Simulation summary

Ga2Co5Fe (No. 139) / WC / density of states within about 0.2 eV of the Fermi level 0.926 states/eV per atom / spin polarisation near the Fermi level -57.40 % / largest spin moment on one atom 2.689 μB
GaCoNiRu (No. 216) / DFT-LDA / volume 11.6 Å³ per atom
Cd3Hg2Se5 (No. 160) / HSE06 hybrid DFT / computed band gap 0.66 eV
ZnMg3Cu4Au (No. 42) / r2SCAN meta-GGA / formation energy -0.12 eV per atom
Cu4TaMg (No. 216), +0.75% biaxial strain parallel to (001) / r2SCAN meta-GGA / computed band gap 0.00 eV
KRhSe2 (R-3m) / MVS / hole mass (harmonic mean over directions) 1.302 m_e
Al2Ir2Fe2MnTi (No. 42) / r2SCAN meta-GGA (remark: doubtful: it includes the strain energy of another functional's geometry) / energy relative to the P-4m2 order with 100% unlike pairs 24.16 meV/atom
SnSi5C2 (No. 25) / HSE06 hybrid DFT / density of states within about 0.2 eV of the Fermi level 0.196 states/eV per atom